Calculated properties

With PET-OMat-S+D3(BJ) (machine-learned potential), we obtain for a neutral Al monovacancy (site 1 of 2) in indium gallium aluminum oxide (InGaAl₂O₆) (R3) (40-atom host supercell, chemical potentials taken from the elemental phases) a formation energy E_f of 12.19 eV. Calculations on a sheet of BiSbTe3 (P2/m) (2 layers) with PBE+D3(BJ) yield an electron affinity (EA) of 4.34 eV. Calculations on a neutral Nb monovacancy in vanadium niobium carbide (VNbC₂) (P-6m2) (36-atom host supercell, chemical potentials taken from the elemental phases) with LDA (remark: doubtful: it includes the strain energy of another functional's geometry) yield a formation energy E_f of 4.13 eV. Calculations on a sheet of Bi2Br3I3 (Cm) (2 layers) with LDA yield a reciprocal of the direction-averaged inverse hole effective mass of 1.592 m0.